compound, symmetry, system, expt., theory, remark, result
orthorhombic CaThZr2Sb2, Pmma, -, -, r2SCAN+rVV10, the magnetic order is undecided, magnetization M 0.21 μ_B/atom
orthorhombic Sr2InN, Cmcm, -, -, r2SCAN+rVV10, -, magnetization M 0.00 μ_B/atom
trigonal NaTaTe2, P31m, -, -, HSE06 hybrid DFT, -, computed Eg (direct) 0.97 eV
scheelite-type cesium pertechnetate, I4_1/a, -, -, r2SCAN meta-GGA, -, calculated density 3.83 g/cc; energy relative to competing phases 5 meV/atom; cohesive energy (E_coh) 4.91 eV/atom
monoclinic BaPb(OH)4 (100) surface, P2, -, -, r2SCAN+rVV10, perhaps lowered by a distortion, specific surface energy 0.25 J m⁻²
cubic SrNi2 (111) surface, Fd-3m, spin-restricted, -, DFT (PBE), -, specific surface energy 0.64 J m⁻²
La2CuO4, Cmce, -, "density 7.03 g/cm³ (single crystal, annealed in N2)", r2SCAN meta-GGA, -, calculated density 7.07 g/cc; energy relative to competing phases 25 meV/atom; cohesive energy (E_coh) 6.15 eV/atom
monoclinic Ca3(CN2)S2, C2/m, -, -, r2SCAN meta-GGA, -, cell volume per atom 18.8 Å^3/atom